Calculated properties

bilayer of GaSe-type GaInS2 (S-Ga-In-S from the bottom) in AbbA BaaB stacking, stacking listed bottom to top, anions in uppercase
functional: LDA
remark: not checked against measurements
interlayer separation measured between the facing planes of atoms: 2.951 angstrom
change in electrostatic potential from the bottom vacuum to the top vacuum: -741.3 mV
interlayer shear frequency ωS in the rigid-layer model: 15.2 cm-1
interlayer breathing frequency ωLB in the rigid-layer model: 29.8 cm-1